Computed values

ωB97M-V/C-PCM//B3LYP-D4 run on Al–N bond scission in Al(OH)2(H2O)-NH2, a molecular model of AlN, via acidic hydrolysis with H3O⁺ in water, 1 M etchant, +3 explicit H2O, hydrolytic cleavage (remark: this method missed its lab check; the metal has fewer neighbors than in many solids, so may react far more easily than its film; the metal may hold too few waters; ωB97M-V's barriers on metals are below measured ones) finished: Gibbs free energy of activation ΔG‡ at 25 °C for the greatest climb from the reactants or any previously reached minimum = 37.8 kJ mol⁻¹, log10 of the per-bond transition state theory rate in s⁻¹ at 25 °C in 1 M etchant = 6.2
DFT-HSE06 run on h-BN, B_N-Mg_B, at the measured lattice, charge +2, spin 1/2, about Cs symmetry, nucleus: B with 3 N at 1.44 to 1.47 Å, 2.66 Å from the atom with the most spin, mean of 2 alike finished: nuclear quadrupole coupling constant of ¹¹B = 3.74 MHz, ηQ = 0.20, local spin population from Voronoi analysis = 0.004 electrons, s-orbital spin population in the atom's PAW sphere = 0.001 electrons, l = 1 component of the spin population in the atom's PAW sphere = 0.002 electrons
one-shot HSE06 on r2SCAN+rVV10 orbitals and geometries run on unsupported 6-cation-layer slab model of the rutile (P42/mnm) TiO2 (101) surface, 2×1 supercell, on each face 1 × (3 O → 2 N) per 50 Å² (remark: not checked against measurements; one-shot gaps come out too wide in this compound; the k-mesh can miss a band edge) finished: E_vac − E_CBM(bulk) averaged over both faces = 4.28 eV
HSE06 on r2SCAN geometries run on amorphous Ga-Zn-O with Ga:Zn = 1:1, Zn atom (bonded to 4 O; 3.55 Å from the defect) at interstitial H (charge +1; as a hydroxyl; nearest metals Zn at 2.3 Å, Zn at 2.3 Å, Ga at 2.4 Å, Zn at 2.5 Å and Ga at 3.0 Å) (remark: such values missed their lab check; a learned potential made the glass) finished: C_Q (e²qQ/h) of ⁶⁷Zn = 39.5 MHz
r2SCAN+rVV10 run on ferroelectric orthorhombic (Pca2_1) Hf0.5Zr0.5O2 with 3.12% uncompensated oxygen vacancies (per O site), (001) film, biaxial strain ε = -2%, one quasi-random cation arrangement in a Hf16Zr16O62 cell (remark: not checked against measurements) finished: calculated VBM–CBM gap (counting any defect levels) = 1.79 eV
RPBE + harmonic transition-state theory on rescaled r2SCAN geometries and vibrations run on ZrB2 [P6/mmm], carbon hopping between interstitial positions, C replacing and ejecting B, fast direction in (001) (remark: not checked against measurements; most of the impurity would be trapped at vacancies, so a measured diffusivity would be lower) finished: log10 of the diffusion coefficient in m²/s at 100 °C = -22.3, log10 of the diffusion coefficient in m²/s at 400 °C = -15.1, log10 of the diffusion coefficient in m²/s at 800 °C = -11.7, activation energy for diffusion from the Arrhenius slope at 400 °C = 1.21 eV, log10 D0 (D0 in m²/s, T = 400 °C) = -6.0
DFT-PBEsol run on SH/H-terminated Ge(100)-(2×1) (one of each per dimer, all SH on the same side of the dimer row), band of the bend of SH bonded to Ge (the higher in wavenumber of 2 such; one mode per cell) at the reacting site before the step S-H* + HfCl4 → S-HfCl3* + HCl, 1.3 nm² surface cell (remark: not checked against measurements; rough, from few k-points) finished: IR band intensity per simulation cell (sum over both field directions parallel to the surface) = 130 km/mol
ωB97X-D3(BJ) run on reactant complex of the gas-phase protolysis Hf(N(CH3)2)3Cp + N2H4 → Hf(N(CH3)2)2(NH2NH)Cp + HN(CH3)2, total electron spin 0 finished: d(Hf–N) for the bond broken by the reaction = 2.09 Å, Mayer bond order (MBO) of the Hf–N bond cleaved during the reaction = 0.93, d(H–N) for the bond broken by the reaction = 1.02 Å, Mayer bond order (MBO) of the H–N bond cleaved during the reaction = 0.98, Hf–N distance (bond formed in the reaction) = 2.52 Å, Mayer bond order of the new Hf–N bond made by the reaction = 0.36
r2SCAN ΔSCF on r2SCAN+rVV10 geometries run on clean Mo(110) surface, Si atom (in C2H6FSi; bonded to F and 2 C, and to 2 Mo of the surface) of reacted SiMe3F (split into C2H6FSi (on Mo) and CH3 (on Mo)), adsorption density 0.89 nm⁻² (remark: not checked against measurements; other products may be lower) finished: core-level Si 2p3/2 binding-energy shift (relative to Si bonded to F and 3 C in gaseous SiMe3F, after adding the adsorbate-free surface's work function) = -1.84 eV, initial-state part of the Si 2p3/2 shift (relative to Si bonded to F and 3 C in gaseous SiMe3F, after adding the adsorbate-free surface's work function) = 1.25 eV, final-state (screening) part of the Si 2p3/2 shift (relative to Si bonded to F and 3 C in gaseous SiMe3F, after adding the adsorbate-free surface's work function) = -3.09 eV
DD-PBE0 on HSE06 geometries run on theta-Al2O3, V_O-V_O, charge +1, spin 1/2, on the O site with 3 Al at a mean 1.83 Å and the O site with 3 Al at a mean 1.79 Å, about C1 symmetry, nucleus: Al with 5 O at 1.84 to 1.98 Å, 3.32 Å from the atom with the most spin (remark: this charge is never the stable one) finished: ²⁷Al quadrupolar coupling constant = 8.65 MHz, local spin population from Voronoi analysis = 0.137 electrons
r2SCAN+rVV10 run on single Sc atom on free-standing monolayer 1H-WS2 with a V_WS3 vacancy complex (one W and three neighbouring S, cut from the upper face), at its adsorption site for approach from above finished: q_Bader(Sc) = 1.57 e, Hirshfeld atomic spin moment, Sc = 0.13 μB, total magnetisation = 1 μB, shortest Sc-S distance = 2.42 Å, shortest Sc-W distance = 2.88 Å
DFT-r2SCAN run on amorphous In-Ga-O with In:Ga = 1:2, H atom (of a hydroxyl; nearest O at 0.971 and 2.37 Å; its O has Ga at 1.96 Å (which has 5 O), In at 2.23 Å (6 O)) at interstitial H (charge +1; as a hydroxyl; nearest metals Ga at 2.5 Å, Ga at 2.7 Å, Ga at 2.7 Å, In at 2.7 Å and Ga at 3.3 Å) (remark: such values missed their lab check, which had only other elements; a learned potential made the glass) finished: quadrupolar coupling C_Q(²H) = 0.281 MHz, asymmetry parameter η of the electric field gradient tensor = 0.06